| formula | system | theory | remark | result |
|---|---|---|---|---|
| reaction (Cp)* → cyclo[CCHCHCHCH]* + H* on Sc/Si-terminated ScSi(010) (axes c < a < b) | - | optB88-vdW//rev-vdW-DF2 | the same calculation in rev-vdW-DF2 missed its lab check | activation barrier relative to the adsorbed reactant 1.62 eV |
| Co(CH$_2$CHCH$_2$)(CO)$_3$* → Co(CH$_2$CHCH)(CO)$_3$* + H* on the Si-terminated CoSi$_2$(111) surface with 5.4 CH$_3$/nm² preadsorbed | supercell area of 1.49 nm² | rev-vdW-DF2 | this method missed its lab check on clean surfaces' barriers; the surface itself rearranges | activation barrier relative to the adsorbed reactant 1.38 eV |
| surface reaction RuH$_2$(PF$_3$)$_4$(ad) → RuH$_2$(PF$_3$)$_3$(ad) + PF$_3$(ad) on Al-terminated RuAl(100) after deposition of 14.9 Al atoms/nm² | supercell area of 1.61 nm² | optB88-vdW//rev-vdW-DF2 | the same calculation in rev-vdW-DF2 missed its lab check on clean surfaces' barriers; the layer is metastable | activation barrier relative to the adsorbed reactant 0.64 eV; E$_{TS}$ relative to the gas-phase reactant -0.20 eV |
| reaction HCOOH* → HCO* + OH* on Rh(111) precovered with 1.3 acac per nm² | 1.57 nm² cell, acac: acetylacetonate | optB88-vdW//rev-vdW-DF2 | the same calculation in rev-vdW-DF2 missed its lab check on clean surfaces' barriers; the barrier may be too high, as the path starts above the reactants' lowest state | activation barrier relative to the adsorbed reactant 0.57 eV; reverse barrier height, E$_b$,rev, from products at infinite separation on the surface 0.65 eV |
| reaction Ni(CH2CHCH2)(Cp)* → Ni(CH2CHCH)(Cp)* + H* on Ni/Si-terminated NiSi(111) precovered with 7.8 Ni per nm² | supercell area of 1.16 nm² | rev-vdW-DF2 | this method missed its lab check on clean surfaces' barriers; an adsorbed state may be short-lived; the barrier may be far too high, as the path may not begin at the reactant's lowest pose | activation barrier relative to the adsorbed reactant 0.95 eV |
| the reaction Ir(CH2CHCH2)3* → Ir(CH2CHCH2)2* + CH2CHCH2* on Ir(111) precovered with 3.7 CH3C per nm² | 1.61 nm² cell | rev-vdW-DF2 | this method missed its lab check on clean surfaces' barriers | activation barrier relative to the adsorbed reactant 1.10 eV; reverse barrier height, E$_b$,rev, from products at infinite separation on the surface 3.76 eV; E$_{TS}$ relative to the gas-phase reactant 0.35 eV |
| WO$_2$Cl* → WO$_2$* + Cl* on O-precovered, Si-terminated tetragonal WSi$_2$(112) (12.9 O/nm²) | supercell area of 1.24 nm² | r²SCAN+rVV10//rev-vdW-DF2 | the same calculation in rev-vdW-DF2 missed its lab check on clean surfaces' barriers; the surface itself rearranges; the layer rearranges into a higher form than its reference, and a lower one may exist; the saddle has no imaginary mode on a rigid slab; may include a further rebuilding of the surface | activation barrier relative to the adsorbed reactant 0.31 eV; reverse barrier height, E$_b$,rev, from products at infinite separation on the surface 0.32 eV |
| CH$_3$C(N)NCH$_2$O(ads) → CH$_3$C(N)NCH$_2$(ads) + O(ads) on the Cu(111) surface | - | r²SCAN+rVV10//rev-vdW-DF2 | the same calculation in rev-vdW-DF2 missed its lab check | activation barrier relative to the adsorbed reactant 0.69 eV |
| dissociation of adsorbed HCOOH into adsorbed COOH and H on Ru(0001) with 1.3 preadsorbed Cp ligands per nm² | supercell area of 1.59 nm² | optB88-vdW//rev-vdW-DF2 | the same calculation in rev-vdW-DF2 missed its lab check on clean surfaces' barriers | activation barrier relative to the adsorbed reactant 0.37 eV; reverse barrier height, E$_b$,rev, from products at infinite separation on the surface 1.13 eV |
| CO$_2$* → CO* + O* on Si-terminated tetragonal MoSi$_2$(112) with 12.1 O/nm² preadsorbed | supercell area of 1.24 nm² | RPBE//rev-vdW-DF2 | the surface itself rearranges; the layer rearranges into a higher form than its reference, and a lower one may exist; the layer has a lower arrangement that the search missed; the barrier may be too high, as the path starts above the reactants' lowest state; may include a further rebuilding of the surface; the reactant is unbound in this method, so this means little | activation barrier relative to the adsorbed reactant 0.87 eV |
| the reaction HfCpNCl2* → HfCpCl2* + N* on Hf/N-terminated HfN(100) | - | rev-vdW-DF2 | this method missed its lab check; the saddle has no imaginary mode on a rigid slab | activation barrier relative to the adsorbed reactant 1.98 eV |
| *Al(CH$_3$)$_2$F → *Al(CH$_3$)$_2$ + *F on NiAl(100) (Al-terminated) | - | r²SCAN+rVV10//rev-vdW-DF2 | the same calculation in rev-vdW-DF2 missed its lab check | activation barrier relative to the adsorbed reactant 0.57 eV; E$_{TS}$ relative to the gas-phase reactant -1.43 eV |
| the reaction Ru(cyclo[C(CHCH3)CHCHCHCH])* → Ru* + cyclo[C(CHCH3)CHCHCHCH]* on Ru/Si-terminated CsCl-type RuSi(110) precovered with 12.3 Si per nm² | 0.97 nm² cell | RPBE//rev-vdW-DF2 | the surface itself rearranges | activation barrier relative to the adsorbed reactant 1.02 eV; reverse barrier height, E$_b$,rev, from products at infinite separation on the surface 0.99 eV; coverage-induced shift of the transition-state energy from its clean-surface value, both relative to the gas phase -1.78 eV |
| formation of IrCl(CO)$_2$* and CO* from IrCl(CO)$_3$* on the Al/Ir-terminated (110) facet of IrAl already carrying 15.6 Ir adatoms per nm² | supercell area of 1.02 nm² | r²SCAN+rVV10//rev-vdW-DF2 | the same calculation in rev-vdW-DF2 missed its lab check on clean surfaces' barriers; it may split as it lands; the barrier may be far too high, as the path may not begin at the reactant's lowest pose | activation barrier relative to the adsorbed reactant 0.77 eV |
| reaction (MeCp)* → cyclo[C(CH2)CHCHCHCH]* + H* on Si-terminated ZrSi2(021) (axes c < a < b) | - | RPBE//rev-vdW-DF2 | - | activation barrier relative to the adsorbed reactant 1.31 eV |
| reaction Al(N(CH3)2)2(dmap)* → Al(N(CH3)2)2* + dmap* on Al-terminated Ni2Al3(10-11) | dmap: 1-dimethylamino-2-propoxide | r²SCAN+rVV10//rev-vdW-DF2 | the same calculation in rev-vdW-DF2 missed its lab check; the barrier may be too low, as DFT didn't follow the whole path | activation barrier relative to the adsorbed reactant 0.65 eV; E$_{TS}$ relative to the gas-phase reactant -2.54 eV |